Relaxed structures from a DFT study of Fe on Zr's site in HfZrO4 (P-1)

They can include metastable forms and reference structures, such as a clean host or a free molecule. Learned potentials proposed many of the starting structures, and made any amorphous part.

A periodic cell (FeHf12O48Zr11, charge +1, atomic moments summing to 2.9 μB), relaxed in r2SCAN with forces of up to 0.15 eV/Å left:
72
Lattice="-6.0065 5.1987 -5.2178 -6.0416 -5.2094 -5.2139 -3.3502 0.0228 10.493" pbc="T T T"
O -8.64 -0.885 -7.033
Fe -10.119 0.123 -6.968
Hf -7.354 -2.428 -6.275
Hf -7.358 2.779 -6.328
O -9.267 1.488 -6.093
O -10.888 -1.034 -5.455
O -6.292 -3.911 -5.053
O -6.262 1.269 -5.109
O -11.559 1.491 -4.85
O -8.152 3.415 -4.49
O -8.12 -1.711 -4.443
Hf -9.813 -2.798 -4.105
Hf -9.89 2.371 -4.07
Zr -6.93 -0.216 -3.683
Zr -12.032 -0.145 -3.685
O -8.643 0.899 -3.403
O -5.355 -1.379 -2.705
O -10.475 -1.348 -2.739
O -5.216 3.907 -2.73
O -5.804 1.405 -2.494
O -5.695 -3.951 -2.368
O -10.921 1.351 -2.381
O -7.651 4.281 -1.855
O -12.786 -0.886 -1.766
O -7.638 -0.897 -1.793
O -2.554 -0.943 -1.805
Zr -9.312 0.242 -1.471
Zr -4.247 0.235 -1.508
Zr -14.489 0.217 -1.447
Hf -6.393 2.895 -1.077
Hf -6.439 -2.417 -1.022
O -8.177 -3.489 -0.753
O -3.034 1.74 -0.798
O -8.122 1.76 -0.759
O -10.032 -1.27 -0.097
O -4.91 -1.222 -0.089
O -5.348 1.362 0.14
O -10.452 1.293 0.19
O -12.344 -1.715 0.838
O -7.299 -1.643 0.811
O -7.157 3.528 0.793
Hf -8.942 -2.816 1.123
Hf -8.875 2.419 1.113
Zr -0.915 -0.257 1.514
Zr -11.103 -0.22 1.521
Zr -6.039 -0.199 1.545
O -2.592 0.922 1.813
O -7.79 -4.29 1.885
O -12.902 0.823 1.889
O -7.748 0.927 1.874
O -4.467 -1.352 2.525
O -9.65 -1.36 2.564
O -9.565 3.828 2.558
O -10.093 -3.865 2.813
O -10.099 1.328 2.791
O -4.912 1.358 2.76
O -6.775 -0.901 3.461
Zr -3.349 0.236 3.731
Zr -8.477 0.237 3.771
Hf -5.558 2.838 4.144
Hf -5.583 -2.381 4.199
O -7.27 1.741 4.474
O -7.272 -3.51 4.552
O -4.01 -1.262 5.145
O -9.124 -1.283 5.173
O -9.167 3.918 5.153
O -4.469 1.293 5.381
O -6.327 -1.755 6.102
Hf -8.005 2.401 6.347
Hf -8.063 -2.787 6.404
Zr -5.129 -0.214 6.793
O -6.857 0.886 7.067

A periodic cell (FeHf12O48Zr11, charge +3, atomic moments summing to 1 μB), relaxed in r2SCAN with forces of up to 0.41 eV/Å left:
72
Lattice="-6.0065 5.1987 -5.2178 -6.0416 -5.2094 -5.2139 -3.3502 0.0228 10.493" pbc="T T T"
O -8.741 -0.876 -7.006
Fe -10.333 -0.093 -7.039
Hf -7.353 -2.42 -6.273
O -10.023 1.327 -5.833
O -10.992 -1.089 -5.511
O -6.286 -3.879 -5.084
O -6.255 1.302 -5.125
O -11.268 1.427 -5.022
O -8.139 -1.683 -4.46
O -8.095 3.417 -4.547
Hf -9.804 -2.818 -4.124
Hf -9.777 2.516 -3.934
Zr -12.038 -0.242 -3.673
Zr -6.931 -0.195 -3.699
O -8.607 0.96 -3.384
O -10.457 -1.34 -2.761
O -5.239 3.846 -2.769
O -5.359 -1.395 -2.695
O -5.784 1.362 -2.498
O -5.826 -4.026 -2.406
O -10.932 1.391 -2.424
O -7.671 4.231 -1.895
O -2.512 -0.984 -1.82
O -12.753 -0.897 -1.79
O -7.663 -0.901 -1.818
Zr -9.361 0.233 -1.483
Zr -4.214 0.208 -1.495
Zr -14.436 0.274 -1.465
Hf -6.469 -2.35 -1.082
Hf -6.458 2.814 -1.086
O -3.015 1.718 -0.802
O -8.117 -3.511 -0.73
O -8.154 1.719 -0.748
O -10.02 -1.273 -0.086
O -4.876 -1.242 -0.063
O -5.343 1.343 0.136
O -10.482 1.281 0.183
O -12.349 -1.694 0.85
O -7.22 -1.689 0.791
O -7.176 3.49 0.803
Hf -8.927 -2.793 1.123
Hf -8.898 2.397 1.112
Zr -11.142 -0.187 1.548
Zr -6.036 -0.173 1.546
Zr -0.912 -0.202 1.504
O -2.597 0.919 1.812
O -7.667 -4.229 1.875
O -7.765 0.898 1.863
O -12.93 0.862 2.024
O -9.48 3.881 2.547
O -9.686 -1.319 2.573
O -4.446 -1.286 2.573
O -10.025 -3.839 2.789
O -10.108 1.387 2.799
O -4.895 1.369 2.768
O -6.79 -0.92 3.442
Zr -8.478 0.223 3.761
Zr -3.324 0.245 3.756
Hf -10.492 2.93 4.149
Hf -5.58 -2.366 4.217
Hf -5.534 2.82 4.159
O -7.25 1.727 4.473
O -7.233 -3.52 4.592
O -9.125 -1.266 5.178
O -4.003 -1.265 5.162
O -9.075 3.988 5.153
O -4.437 1.304 5.385
O -6.33 -1.736 6.105
Hf -7.967 2.353 6.336
Hf -8.059 -2.787 6.41
Zr -5.101 -0.211 6.788
O -6.822 0.877 7.081

A periodic cell (FeHf12O48Zr11, charge +3, atomic moments summing to 4.6 μB), relaxed in r2SCAN with forces of up to 0.12 eV/Å left:
72
Lattice="-6.0065 5.1987 -5.2178 -6.0416 -5.2094 -5.2139 -3.3502 0.0228 10.493" pbc="T T T"
O -8.682 -0.891 -7.039
Fe -10.217 0.037 -6.995
Hf -7.335 -2.427 -6.274
O -9.44 1.374 -6.028
O -10.932 -1.002 -5.486
O -6.273 -3.898 -5.059
O -6.254 1.287 -5.127
O -11.514 1.504 -4.883
O -8.118 -1.686 -4.451
O -8.129 3.431 -4.516
Hf -9.785 -2.809 -4.107
Hf -9.838 2.427 -4.029
Zr -12.034 -0.197 -3.67
Zr -6.911 -0.196 -3.701
O -8.616 0.935 -3.399
O -10.459 -1.344 -2.752
O -5.356 -1.383 -2.71
O -5.207 3.894 -2.736
O -5.786 1.393 -2.504
O -5.731 -3.984 -2.362
O -10.926 1.367 -2.418
O -7.644 4.263 -1.868
O -2.544 -0.973 -1.82
O -12.768 -0.894 -1.769
O -7.65 -0.888 -1.805
Zr -14.462 0.237 -1.45
Zr -9.338 0.236 -1.481
Zr -4.225 0.229 -1.505
Hf -6.449 -2.377 -1.07
Hf -6.41 2.858 -1.081
O -8.151 -3.486 -0.754
O -8.124 1.742 -0.766
O -3.01 1.733 -0.799
O -10.013 -1.272 -0.093
O -4.892 -1.223 -0.089
O -5.327 1.375 0.135
O -10.459 1.295 0.171
O -12.339 -1.707 0.838
O -7.241 -1.678 0.81
O -7.156 3.506 0.8
Hf -8.947 -2.807 1.124
Hf -8.888 2.415 1.109
Zr -11.107 -0.196 1.515
Zr -6.008 -0.169 1.542
Zr -0.9 -0.231 1.51
O -7.747 0.907 1.847
O -2.568 0.931 1.821
O -7.736 -4.267 1.873
O -12.917 0.828 1.906
O -4.442 -1.325 2.535
O -9.66 -1.34 2.563
O -9.526 3.85 2.561
O -10.055 -3.857 2.802
O -10.102 1.351 2.784
O -4.891 1.358 2.759
O -6.77 -0.903 3.442
Zr -3.329 0.234 3.744
Zr -8.475 0.223 3.756
Hf -5.567 -2.371 4.195
Hf -5.534 2.824 4.15
Hf -10.609 2.857 4.156
O -7.247 -3.506 4.548
O -7.253 1.731 4.46
O -9.116 -1.269 5.169
O -3.993 -1.262 5.153
O -9.129 3.94 5.156
O -4.449 1.297 5.38
O -6.322 -1.736 6.09
Hf -7.98 2.386 6.333
Hf -8.046 -2.774 6.391
Zr -5.107 -0.208 6.786
O -6.829 0.892 7.069

A periodic cell (FeHf12O48Zr11, atomic moments summing to 3.9 μB), relaxed in r2SCAN with forces of up to 0.12 eV/Å left:
72
Lattice="-6.0065 5.1987 -5.2178 -6.0416 -5.2094 -5.2139 -3.3502 0.0228 10.493" pbc="T T T"
O -8.636 -0.877 -6.993
Fe -10.138 0.141 -6.879
Hf -7.379 -2.434 -6.267
Hf -7.424 2.75 -6.301
O -9.164 1.666 -6.004
O -10.929 -1.083 -5.474
O -6.281 1.239 -5.095
O -6.306 -3.933 -5.047
O -11.535 1.435 -4.883
O -8.139 -1.748 -4.421
O -8.146 3.446 -4.434
Hf -9.835 -2.834 -4.096
Hf -9.856 2.343 -4.095
Zr -6.937 -0.257 -3.666
Zr -12.052 -0.182 -3.697
Zr -6.914 4.915 -3.685
O -8.645 0.862 -3.38
O -5.389 3.745 -2.785
O -10.496 -1.373 -2.738
O -5.366 -1.435 -2.694
O -5.837 1.293 -2.464
O -5.717 -3.995 -2.356
O -10.94 1.323 -2.391
O -12.803 -0.904 -1.766
O -7.664 -0.941 -1.779
O -2.547 -0.919 -1.799
O -7.691 4.273 -1.812
Zr -14.523 0.185 -1.45
Zr -9.342 0.209 -1.466
Zr -4.261 0.207 -1.496
Hf -6.433 2.85 -1.095
Hf -6.453 -2.455 -1.018
O -8.159 1.727 -0.757
O -3.057 1.723 -0.791
O -8.2 -3.51 -0.744
O -10.062 -1.298 -0.086
O -4.936 -1.243 -0.082
O -5.368 1.331 0.15
O -10.487 1.264 0.195
O -7.304 -1.688 0.824
O -7.179 3.487 0.801
O -12.38 -1.743 0.851
Hf -8.964 -2.839 1.13
Hf -8.908 2.391 1.124
Zr -11.151 -0.24 1.547
Zr -6.054 -0.23 1.55
O -2.617 0.906 1.835
O -7.805 -4.32 1.871
O -12.915 0.813 1.913
O -7.77 0.89 1.863
O -4.487 -1.371 2.526
O -9.581 3.824 2.533
O -9.663 -1.375 2.566
O -10.108 -3.87 2.812
O -10.1 1.322 2.791
O -4.947 1.34 2.766
O -6.798 -0.926 3.465
Zr -3.375 0.21 3.736
Zr -8.504 0.216 3.768
Hf -5.603 -2.411 4.189
Hf -5.591 2.817 4.155
O -7.298 -3.532 4.539
O -7.295 1.717 4.459
O -4.038 -1.292 5.141
O -9.171 3.906 5.135
O -9.147 -1.301 5.18
O -4.492 1.269 5.387
O -6.349 -1.779 6.101
Hf -8.071 -2.836 6.412
Hf -8.056 2.363 6.35
Zr -5.154 -0.237 6.792
O -6.884 0.863 7.07

A periodic cell (FeHf12O48Zr11, atomic moments summing to 3.9 μB), relaxed in r2SCAN with forces of up to 0.20 eV/Å left:
72
Lattice="-6.0065 5.1987 -5.2178 -6.0416 -5.2094 -5.2139 -3.3502 0.0228 10.493" pbc="T T T"
O -8.616 -0.761 -6.846
Fe -10.032 0.228 -6.384
Hf -7.302 2.842 -6.286
Hf -7.356 -2.41 -6.243
O -9.047 1.7 -5.983
O -10.875 -1.223 -5.356
O -6.287 -3.907 -5.109
O -11.296 1.245 -5.119
O -6.261 1.288 -5.075
O -8.103 -1.757 -4.361
O -8.106 3.462 -4.409
Hf -9.828 -2.821 -4.084
Hf -4.718 -2.843 -4.056
Hf -9.807 2.417 -4.065
Zr -12.042 -0.208 -3.66
Zr -6.91 -0.223 -3.659
O -8.642 0.883 -3.384
O -10.469 -1.346 -2.694
O -5.312 -1.346 -2.678
O -5.402 3.768 -2.738
O -5.963 -3.801 -2.519
O -5.824 1.315 -2.446
O -10.956 1.374 -2.443
O -2.506 -0.889 -1.771
O -7.659 4.322 -1.755
O -12.769 -0.866 -1.743
O -7.643 -0.887 -1.749
Zr -14.493 0.248 -1.454
Zr -9.361 0.23 -1.463
Zr -4.241 0.217 -1.478
Hf -6.462 -2.415 -1.074
Hf -6.432 2.848 -1.089
O -8.172 1.756 -0.763
O -3.044 1.764 -0.788
O -8.205 -3.459 -0.735
O -10.042 -1.259 -0.057
O -4.906 -1.287 -0.069
O -10.5 1.296 0.188
O -5.357 1.301 0.157
O -7.164 3.478 0.837
O -12.364 -1.711 0.905
O -7.228 -1.741 0.861
Hf -8.969 -2.783 1.144
Hf -8.908 2.409 1.129
Zr -6.042 -0.216 1.56
Zr -0.855 -0.199 1.585
Zr -11.234 -0.14 1.604
O -7.772 0.885 1.849
O -2.654 0.871 1.826
O -7.753 -4.287 1.85
O -12.921 0.916 1.966
O -4.462 -1.339 2.547
O -9.7 -1.319 2.596
O -9.541 3.872 2.55
O -10.068 -3.822 2.795
O -10.068 1.394 2.801
O -4.952 1.378 2.786
O -6.783 -0.88 3.479
Zr -3.36 0.246 3.749
Zr -8.492 0.248 3.78
Hf -5.596 -2.367 4.209
Hf -5.568 2.84 4.197
O -7.283 -3.478 4.534
O -7.29 1.763 4.48
O -4.016 -1.261 5.162
O -9.145 -1.248 5.192
O -9.117 3.964 5.161
O -4.488 1.303 5.4
O -6.338 -1.716 6.101
Hf -8.039 2.408 6.397
Zr -5.144 -0.206 6.802
O -6.86 0.904 7.102

A periodic cell (FeHf12O48Zr11, charge -3, atomic moments summing to 3.1 μB), relaxed in r2SCAN with forces of up to 0.16 eV/Å left:
72
Lattice="-6.0065 5.1987 -5.2178 -6.0416 -5.2094 -5.2139 -3.3502 0.0228 10.493" pbc="T T T"
O -8.474 -0.88 -7.023
Fe -10.304 0.223 -6.794
Hf -7.379 -2.357 -6.332
Hf -7.414 2.808 -6.295
O -9.086 1.803 -6.031
O -10.945 -1.33 -5.25
O -6.267 -3.938 -5.165
O -6.259 1.279 -5.11
O -11.504 1.38 -5.005
O -8.094 -1.766 -4.395
O -8.089 3.474 -4.404
Hf -9.802 2.348 -4.191
Hf -9.854 -2.783 -4.141
Zr -12.015 -0.195 -3.721
Zr -6.913 -0.231 -3.697
O -8.635 0.866 -3.404
O -5.369 3.782 -2.755
O -10.441 -1.342 -2.677
O -5.299 -1.341 -2.736
O -5.986 -3.778 -2.593
O -5.827 1.338 -2.485
O -10.932 1.343 -2.446
O -12.777 -0.854 -1.78
O -7.613 -0.868 -1.774
O -2.495 -0.827 -1.815
O -7.645 4.354 -1.781
Zr -14.521 0.243 -1.501
Zr -9.342 0.235 -1.473
Zr -4.25 0.237 -1.518
Hf -6.422 -2.439 -1.094
Hf -6.411 2.888 -1.082
O -8.219 -3.431 -0.809
O -8.157 1.767 -0.79
O -3.06 1.765 -0.829
O -10.054 -1.251 -0.075
O -4.897 -1.249 -0.119
O -10.489 1.313 0.145
O -5.379 1.277 0.115
O -12.373 -1.735 0.832
O -7.249 -1.694 0.814
O -7.24 3.517 0.809
Hf -8.946 -2.785 1.095
Hf -8.927 2.415 1.098
Zr -6.027 -0.218 1.51
Zr -0.845 -0.191 1.53
Zr -11.238 -0.186 1.615
O -12.91 0.908 1.746
O -7.794 -4.307 1.8
O -7.756 0.909 1.812
O -2.676 0.851 1.761
O -4.466 -1.361 2.489
O -9.521 -1.334 2.519
O -9.569 3.891 2.489
O -10.104 -3.811 2.73
O -4.964 1.393 2.729
O -10.056 1.4 2.761
O -6.741 -0.837 3.452
Zr -8.497 0.247 3.728
Zr -3.349 0.249 3.676
Hf -5.581 -2.374 4.147
Hf -5.574 2.857 4.156
O -7.316 -3.415 4.396
O -7.293 1.767 4.425
O -9.14 -1.245 5.146
O -4.018 -1.246 5.103
O -9.112 3.951 5.122
O -4.49 1.306 5.338
O -6.333 -1.712 6.046
Hf -8.064 2.422 6.346
Hf -8.07 -2.821 6.353
Zr -5.153 -0.192 6.747
O -6.879 0.905 7.034

A periodic cell (FeHf12O48Zr11, charge -3, atomic moments summing to 3.1 μB), relaxed in r2SCAN with forces of up to 0.27 eV/Å left:
72
Lattice="-6.0065 5.1987 -5.2178 -6.0416 -5.2094 -5.2139 -3.3502 0.0228 10.493" pbc="T T T"
Fe -10.072 0.263 -7.037
O -8.364 -0.844 -6.948
Hf -7.324 -2.373 -6.322
Hf -7.378 2.816 -6.298
O -9.076 1.806 -6.051
O -6.262 -3.938 -5.163
O -10.938 -1.312 -5.236
O -6.246 1.281 -5.101
O -11.477 1.392 -4.981
O -8.056 -1.779 -4.366
O -8.064 3.467 -4.401
Hf -9.79 2.36 -4.181
Hf -9.827 -2.765 -4.137
Zr -11.997 -0.187 -3.718
Zr -6.904 -0.223 -3.686
O -8.63 0.866 -3.407
O -5.326 3.811 -2.751
O -10.422 -1.334 -2.672
O -5.284 -1.328 -2.711
O -5.962 -3.762 -2.588
O -5.809 1.361 -2.478
O -10.918 1.347 -2.439
O -7.597 -0.86 -1.758
O -12.744 -0.835 -1.757
O -2.466 -0.811 -1.793
O -7.615 4.358 -1.778
Zr -14.486 0.249 -1.496
Zr -9.333 0.238 -1.456
Zr -4.223 0.247 -1.512
Hf -6.4 -2.432 -1.081
Hf -6.388 2.895 -1.065
O -8.196 -3.427 -0.809
O -8.129 1.767 -0.786
O -3.045 1.794 -0.838
O -10.03 -1.258 -0.068
O -4.868 -1.243 -0.111
O -10.462 1.323 0.14
O -5.352 1.282 0.125
O -7.218 -1.697 0.829
O -7.224 3.517 0.821
O -12.333 -1.778 0.87
Hf -8.927 -2.783 1.108
Hf -8.911 2.408 1.102
Zr -6.01 -0.211 1.527
Zr -0.826 -0.187 1.535
Zr -11.223 -0.196 1.647
O -12.931 0.88 1.573
O -7.782 -4.327 1.79
O -2.652 0.85 1.763
O -7.735 0.908 1.817
O -9.436 -1.353 2.548
O -4.44 -1.359 2.493
O -9.549 3.882 2.507
O -10.081 -3.819 2.732
O -4.927 1.4 2.736
O -10.045 1.402 2.768
O -6.692 -0.8 3.478
Zr -8.482 0.243 3.733
Zr -3.329 0.255 3.69
Hf -5.567 -2.374 4.157
Hf -5.554 2.853 4.172
O -7.336 -3.355 4.346
O -7.286 1.789 4.425
O -3.994 -1.238 5.111
O -9.095 3.955 5.133
O -9.103 -1.241 5.179
O -4.469 1.304 5.341
O -6.303 -1.73 6.073
Hf -8.078 -2.785 6.341
Hf -8.039 2.418 6.351
Zr -5.126 -0.19 6.753
O -6.874 0.878 7.03

A periodic cell (FeHf24O96Zr23, charge -2, atomic moments summing to 3.9 μB), relaxed in r2SCAN:
144
Lattice="4.2063 -10.4216 -5.2528 -4.2767 -10.3946 5.2606 -6.9153 -0.0147 -10.4522" pbc="T T T"
Zr -3.558 -10.642 -14.143
O -2.603 -9.037 -13.034
O -4.296 -6.117 -12.258
O -4.341 -11.304 -12.248
Fe -0.884 -10.223 -12.047
Hf -3.093 -7.669 -11.559
Hf -3.114 -12.773 -11.547
O -4.864 -13.883 -11.258
O -4.87 -8.68 -11.263
O -6.741 -16.9 -10.554
O -6.726 -11.699 -10.558
O -6.706 -6.499 -10.558
O -6.677 -1.295 -10.57
O -1.594 -11.721 -10.538
O -2.122 -9.083 -10.281
O -3.926 -12.14 -9.652
O -3.906 -6.946 -9.65
O -3.923 -17.374 -9.637
Hf -5.615 -13.233 -9.365
Hf -0.476 -8.074 -9.42
Hf -5.6 -8.038 -9.36
Hf -5.652 -18.472 -9.328
Hf -5.599 -2.832 -9.348
Zr -2.686 -10.632 -8.971
Zr -7.849 -15.857 -8.903
Zr -2.73 -15.855 -8.937
Zr -7.842 -10.642 -8.915
Zr -2.693 -5.455 -8.947
Zr -7.818 -5.44 -8.911
O -4.456 -14.743 -8.652
O -4.453 -9.552 -8.651
O 0.702 -9.559 -8.657
O -4.421 -4.345 -8.651
O -1.11 -6.582 -7.969
O -6.272 -1.426 -7.968
O -6.248 -16.968 -7.935
O -6.263 -11.776 -7.942
O -1.113 -11.774 -7.947
O -6.244 -6.585 -7.941
O -6.764 -14.264 -7.704
O -1.633 -14.26 -7.727
O -6.757 -9.069 -7.701
O -1.601 -9.078 -7.708
O -6.731 -3.884 -7.696
O -3.438 -16.475 -7.006
O -8.568 -11.29 -6.997
O -3.429 -11.292 -7.02
O 1.71 -11.3 -7.034
O -8.546 -6.09 -6.994
O -3.414 -6.099 -7.02
Zr -5.18 -15.397 -6.727
Zr -5.161 -10.198 -6.728
Zr -0.023 -10.199 -6.746
Zr -5.144 -4.989 -6.73
Hf -2.336 -18.039 -6.292
Hf -7.397 -12.802 -6.286
Hf -2.263 -12.797 -6.315
Hf -7.381 -7.61 -6.281
Hf -2.24 -7.607 -6.319
O -4.006 -19.062 -5.993
O -9.117 -13.883 -6.012
O -3.983 -13.871 -6.023
O -9.11 -8.664 -6.017
O -3.96 -8.682 -6.021
O 1.169 -8.675 -6.043
O -3.945 -3.484 -6.021
O -5.841 -16.884 -5.321
O -0.708 -16.903 -5.337
O -5.833 -11.694 -5.319
O -0.688 -11.697 -5.337
O -5.805 -6.492 -5.326
O -0.675 -6.501 -5.347
O -6.306 -14.336 -5.09
O -1.168 -14.34 -5.11
O -6.286 -9.132 -5.088
O -1.149 -9.14 -5.104
O -1.12 -3.952 -5.108
O -6.271 -3.94 -5.091
O -3.026 -17.352 -4.389
O -8.154 -12.169 -4.398
O -3.008 -12.152 -4.411
O 2.122 -12.158 -4.432
O -2.996 -6.955 -4.413
O 2.138 -6.957 -4.432
O -2.963 -1.765 -4.402
Hf -4.739 -13.221 -4.121
Hf 0.412 -13.227 -4.143
Hf -4.726 -8.029 -4.12
Hf 0.422 -8.034 -4.14
Hf -4.714 -2.796 -4.138
Zr -1.832 -15.842 -3.703
Zr -1.816 -10.639 -3.699
Zr -1.81 -5.431 -3.704
Zr -7.003 -10.636 -3.635
O -3.561 -14.734 -3.415
O 1.568 -14.749 -3.434
O -8.71 -9.551 -3.442
O 1.563 -9.558 -3.445
O -3.538 -9.532 -3.415
O -3.536 -4.337 -3.419
O -0.248 -16.974 -2.721
O -5.316 -11.768 -2.713
O -0.239 -11.774 -2.725
O -5.35 -6.556 -2.718
O -0.219 -6.57 -2.729
O -0.758 -19.461 -2.498
O -5.871 -14.256 -2.472
O -0.731 -14.26 -2.486
O -0.729 -9.054 -2.487
O -5.846 -9.046 -2.473
O -0.697 -3.856 -2.488
O -2.552 -16.483 -1.774
O -7.614 -11.302 -1.773
O -2.534 -11.281 -1.774
O -2.525 -6.083 -1.78
Zr -4.294 -15.395 -1.501
Zr 0.858 -15.382 -1.503
Zr -4.281 -10.188 -1.501
Zr 0.866 -10.187 -1.518
Zr -4.264 -4.987 -1.503
Zr 0.898 -4.998 -1.517
Hf -1.383 -18.001 -1.072
Hf -6.516 -12.772 -1.068
Hf -1.371 -12.801 -1.074
Hf -1.356 -7.594 -1.074
Hf -1.334 -2.389 -1.068
O -3.091 -13.873 -0.788
O -3.074 -8.669 -0.789
O -3.056 -3.469 -0.79
O -4.924 -11.689 -0.083
O -0.305 -19.542 0.099
O -0.281 -14.331 0.13
O -5.391 -9.132 0.146
O -0.271 -9.129 0.128
O -0.244 -3.929 0.128
O -2.124 -12.151 0.83
O -2.105 -6.944 0.828
Hf -3.846 -13.228 1.116
Hf -3.833 -8.011 1.107
Zr -6.065 -10.631 1.549
O -2.671 -14.739 1.819
O -2.663 -9.531 1.812
O -4.476 -11.76 2.528
Zr -3.383 -10.172 3.74

A periodic cell (FeHf24O96Zr23, atomic moments summing to 3.9 μB), relaxed in r2SCAN:
144
Lattice="4.2063 -10.4216 -5.2528 -4.2767 -10.3946 5.2606 -6.9153 -0.0147 -10.4522" pbc="T T T"
Zr -3.576 -10.681 -14.157
O -2.319 -9.172 -12.87
O -4.319 -11.321 -12.274
Fe -0.767 -10.212 -12.253
O -4.3 -6.12 -12.258
Hf -3.105 -12.77 -11.538
Hf -3.097 -7.66 -11.513
O -4.858 -13.89 -11.262
O -4.848 -8.697 -11.263
O -6.728 -16.909 -10.562
O -6.723 -11.707 -10.568
O -1.585 -11.67 -10.568
O -6.712 -6.505 -10.568
O -6.676 -1.298 -10.561
O -2.163 -9.041 -10.205
O -3.917 -17.379 -9.655
O -3.909 -12.152 -9.656
O -3.917 -6.932 -9.66
Hf -5.634 -18.433 -9.36
Hf -5.612 -13.24 -9.377
Hf -0.521 -8.09 -9.387
Hf -5.611 -8.037 -9.368
Hf -5.576 -2.832 -9.363
Zr -2.688 -10.631 -8.968
Zr -7.863 -15.856 -8.911
Zr -2.726 -15.849 -8.949
Zr -7.843 -10.647 -8.926
Zr -2.695 -5.452 -8.947
Zr -7.826 -5.434 -8.928
O -4.461 -14.763 -8.659
O -4.458 -9.554 -8.659
O 0.695 -9.56 -8.672
O -4.418 -4.345 -8.657
O -6.266 -11.785 -7.951
O -1.116 -11.787 -7.954
O -6.242 -6.567 -7.953
O -1.121 -6.601 -7.971
O -6.298 -17.023 -7.943
O -6.16 -1.354 -7.94
O -6.761 -14.281 -7.712
O -1.646 -14.276 -7.733
O -6.758 -9.059 -7.719
O -1.595 -9.087 -7.687
O -6.723 -3.835 -7.72
O -3.471 -16.53 -7.04
O -8.562 -11.291 -6.997
O -3.431 -11.304 -7.025
O 1.705 -11.314 -7.044
O -8.547 -6.085 -7.008
O -3.413 -6.088 -7.014
Zr -5.148 -10.199 -6.762
Zr -5.184 -15.407 -6.735
Zr -0.023 -10.209 -6.744
Zr -5.149 -4.989 -6.745
Hf -2.329 -18.049 -6.331
Hf -7.392 -12.815 -6.303
Hf -2.271 -12.81 -6.321
Hf -7.379 -7.598 -6.313
Hf -2.243 -7.609 -6.312
O -4.108 -19.184 -6.089
O -3.959 -3.452 -6.051
O -9.112 -13.879 -6.01
O -3.985 -13.899 -6.022
O -9.105 -8.663 -6.022
O -3.963 -8.679 -6.028
O 1.176 -8.695 -6.033
O -0.741 -16.925 -5.363
O -5.842 -16.887 -5.324
O -5.81 -11.7 -5.336
O -0.703 -11.708 -5.338
O -5.81 -6.492 -5.334
O -0.677 -6.489 -5.344
O -1.175 -14.359 -5.116
O -6.307 -14.341 -5.094
O -6.283 -9.14 -5.115
O -1.147 -9.143 -5.096
O -6.264 -3.927 -5.103
O -1.161 -3.922 -5.131
O -3.07 -17.4 -4.463
O -8.122 -12.169 -4.392
O -3.028 -12.165 -4.409
O 2.123 -12.158 -4.433
O -2.998 -6.959 -4.41
O 2.13 -6.946 -4.449
O -2.976 -1.749 -4.432
Hf -4.742 -13.247 -4.128
Hf 0.394 -13.242 -4.147
Hf -4.717 -8.025 -4.134
Hf 0.423 -8.035 -4.139
Hf -4.718 -2.788 -4.141
Zr -1.855 -15.877 -3.727
Zr -6.916 -10.637 -3.737
Zr -1.825 -10.646 -3.704
Zr -1.814 -5.43 -3.701
O -8.66 -9.568 -3.495
O -3.579 -14.766 -3.432
O 1.567 -14.745 -3.441
O -3.566 -9.552 -3.42
O 1.626 -9.52 -3.419
O -3.546 -4.332 -3.431
O -0.262 -16.981 -2.74
O -5.434 -11.779 -2.689
O -0.239 -11.775 -2.732
O -5.367 -6.579 -2.716
O -0.225 -6.575 -2.731
O -0.756 -19.473 -2.479
O -5.869 -14.267 -2.47
O -0.748 -14.27 -2.503
O -5.875 -9.074 -2.485
O -0.714 -9.07 -2.493
O -0.705 -3.861 -2.503
O -2.571 -16.519 -1.808
O -2.554 -11.3 -1.787
O -7.768 -11.213 -1.77
O -2.535 -6.088 -1.791
Zr -4.291 -15.405 -1.505
Zr 0.853 -15.379 -1.518
Zr -4.277 -10.19 -1.495
Zr 0.871 -10.195 -1.518
Zr -4.265 -4.987 -1.508
Zr 0.896 -5.003 -1.523
Hf -1.388 -18.006 -1.073
Hf -1.373 -12.811 -1.081
Hf -1.358 -7.598 -1.083
Hf -1.332 -2.401 -1.08
Hf -6.515 -12.812 -1.04
O -3.098 -13.888 -0.791
O -3.081 -8.676 -0.795
O -3.059 -3.472 -0.792
O -4.936 -11.69 -0.091
O -0.281 -14.336 0.119
O -5.41 -9.135 0.136
O -0.266 -9.133 0.114
O -0.237 -3.93 0.116
O -0.291 -19.533 0.169
O -2.127 -12.154 0.82
O -2.116 -6.941 0.814
Hf -3.843 -13.224 1.113
Hf -3.832 -8.019 1.104
Zr -6.065 -10.627 1.554
O -2.677 -14.738 1.816
O -2.666 -9.537 1.81
O -4.473 -11.764 2.529
Zr -3.374 -10.18 3.743
